Simulation summary

When the reaction benzotriazole → C6H4N3* + H* (by C-H scission) on bare W(110) (1.13 nm² cell) is calculated with r²SCAN+rVV10, the qB(reacting W, TS) from Bader charge analysis is 0.28 e, the qB(reacting C, TS) from Bader charge analysis is -0.41 e and the qB(reacting H, TS) from Bader charge analysis is -0.10 e.